free-standing (010) slab of polar orthorhombic (Pca21) Hf0.5Zr0.5O2 with 6 cation layers, polar axis c, Hf and Zr in alternate planes, with 1 × (3 O replaced by 2 N) on each face per 27 Å² cell | r2SCAN+rVV10 (remark: not checked against measurements) | fraction of the bulk polar displacement present at the slab centre, along the bulk polar direction 108 % | in-plane cation–anion polar displacement magnitude δ_∥ at the film center 0.312 angstrom | magnitude of the out-of-plane cation off-centering relative to the anions at the slab center 0.003 angstrom
free-standing (001) slab of polar orthorhombic (Pca21) ZrO2 with 6 cation layers, polar axis [001], adsorbed species: OH⁻ (positive face) and H⁺ (negative face), 1 each per 27 Å² | r2SCAN+rVV10 (remark: not checked against measurements) | fraction of the bulk polar displacement present at the slab centre, along the bulk polar direction 110 % | in-plane cation–anion polar displacement magnitude δ_∥ at the film center 0.007 angstrom | polar displacement of cations relative to anions at the film center, toward the positive surface 0.317 angstrom
free-standing (011) slab of polar orthorhombic (Pca21) HfO2 with 8 cation layers, polar axis c, with 1 × (O²⁻ added on the positive face and O²⁻ taken off on the negative face) per 37 Å² cell | r2SCAN+rVV10 (remark: not checked against measurements; it may have no barrier to the lower form; only metastable) | fraction of the bulk polar displacement present at the slab centre, along the bulk polar direction 175 % | in-plane cation–anion polar displacement magnitude δ_∥ at the film center 0.322 angstrom | polar displacement of cations relative to anions at the film center, toward the positive surface 0.389 angstrom